Calculated properties

With DD-r²SCAN, we obtain for a substitutional Ru dopant (RuGe) in Ge (lowest-energy structure taken separately for each charge) an isotropic principal value of the elastic dipole (positive if it expands the crystal) (charge 0) of -1.9 eV.
With DD-r²SCAN, we obtain for a substitutional Au dopant (AuC) in C (Fd-3m) (lowest-energy structure taken separately for each charge) an isotropic principal value of the elastic dipole (positive if it expands the crystal) (charge 0) of 45.5 eV.
With RPBE, we obtain for Mo incorporated on the Al sublattice (MoAl) in beta-AlNi (remark: not checked against measurements) an isotropic principal value of the elastic dipole (positive if it expands the crystal) of 4.1 eV.
Calculations on interstitial Sc (Sc_{i}) in Si (lowest-energy structure taken separately for each charge) with HSE06 yield an isotropic principal value of the elastic dipole (positive if it expands the crystal) (charge +3, Fermi level at the valence band top) of 11.0 eV.
Calculations on a substitutional Cd dopant (CdCu) in Cu with r2SCAN (remark: the same calculation in PBEsol missed its lab check) yield an isotropic principal value of the elastic dipole (positive if it expands the crystal) of 8.6 eV.
With RPBE, we obtain for the vacancy (VAl) in Al (remark: the same calculation in PBEsol missed its lab check) an isotropic principal value of the elastic dipole (positive if it expands the crystal) of -2.5 eV.
With r2SCAN, we obtain for Mo on Si's site in 3C-SiC (F-43m) (in its lowest form at each charge) (remark: not checked against measurements) an isotropic principal value of the elastic dipole (positive if it expands the crystal) (charge 0) of 10.7 eV.
Calculations on a Ge interstitial (Ge_{i}) in zinc blende SiGe (ordered alloy, ground-state structure in each charge state) with DD-r²SCAN (remark: not checked against measurements) yield an isotropic principal value of the elastic dipole (positive if it expands the crystal) (charge +2, Fermi level at the valence band top) of 10.7 eV.
Calculations on Ag incorporated on the Ru sublattice (AgRu) in B2 AlRu with PBEsol (remark: not checked against measurements) yield an isotropic principal value of the elastic dipole (positive if it expands the crystal) of 4.6 eV.